Simulation summary

Calculations on interstitial O at the (11-21)[1-100] symmetric tilt grain boundary in hcp Ti (GB area per O atom 0.25 nm², pulled perpendicular to the GB at 0 K with Poisson contraction suppressed, GBs spaced 13 Å apart in a 36-site bicrystal of minimum transverse size 5.1 Å) with PBEsol (remark: not checked against measurements; a lower structure of the boundary may exist; the cell's two boundaries interact; the boundary hardly binds this guest, so it's unlikely to reach this coverage; the boundary with O rearranged before its highest stress; the clean boundary gave way in part first, so it may depend much on the loading steps; too small to tell from the scatter between runs) yield a relative difference in ideal tensile strength (segregated minus clean boundary) of -3.4 %. Calculations on interstitial C at the Σ7 (321)[-111] symmetric tilt grain boundary in bcc W (GB area per C atom 0.38 nm², pulled perpendicular to the GB at 0 K with Poisson contraction suppressed, GBs spaced 13 Å apart in a 60-site bicrystal of minimum transverse size 5.5 Å) with RPBE (remark: not checked against measurements; the boundary with C gave way in part first, so it may depend much on the loading steps; too small to tell from the scatter between runs) yield a relative difference in ideal tensile strength (segregated minus clean boundary) of -7.1 %.